rev-vdW-DF2//r2SCAN+rVV10 gives the reaction Al* + 3 F* + 2 HCl(g) → Al vacancy + AlFCl2(g) + 2 HF(g) at a top Al atom (originally bonded to 5 F) on α-AlF₃ (112̄0) surface (cell area 1.39 nm²) (remark: r2SCAN+rVV10 missed its lab check on which materials etch) an overall reaction energy per atom removed of 4.00 eV. RPBE//r2SCAN+rVV10 predicts that the reaction Zn* + 2 Cl* + C2H6(g) → Zn vacancy + ZnCl(C2H5)(g) + HCl(g) at a top Zn atom (originally bonded to 4 Cl) on (100) face of ZnCl₂ in the δ phase (cell area 1.82 nm²) (remark: r2SCAN+rVV10 missed its lab check on which materials etch) has an overall reaction energy per atom removed of 2.55 eV. RPBE//r2SCAN+rVV10 predicts that the reaction Al* + 3 F* + H2(g) → Al vacancy + AlHF2(g) + HF(g) at a top Al atom (originally bonded to 3 O and 3 F) on fluorinated α-Al2O3(0001), with 15.3 F per nm² (1.37 nm² cell) (remark: r2SCAN+rVV10 missed its lab check on which materials etch) has an overall reaction energy per atom removed of 3.87 eV. rev-vdW-DF2//r2SCAN+rVV10 predicts that the reaction Hf* + 4 F* + 2 Hhfac(g) → Hf vacancy + HfF2(hfac)2(g) + 2 HF(g) at a top Hf atom (originally bonded to 5 F and 1 O) on F-covered amorphous HfO₂ (6.7 F atoms/nm²) (cell area 1.19 nm²) (remark: r2SCAN+rVV10 missed its lab check on which materials etch; one patch of a glass that a learned potential made; the surface is metastable, as it has a lower form) has an overall reaction energy per atom removed of 3.11 eV.